Calculations on Ca4TeSF4 [C2/m] with HSE06 yield a computed band-gap energy of 3.13 eV. With TASK, we obtain for ZnMg3SeTe2S [Pm] a computed band-gap energy of 3.19 eV. With HISS, we obtain for La3Y3InGa2Ge3 [C2] (+3% biaxial strain in the (001) plane, other dimensions held) a computed band-gap energy of 0.00 eV. Calculations on SrInP [P3m1] with HSE06 yield a computed band-gap energy of 0.89 eV.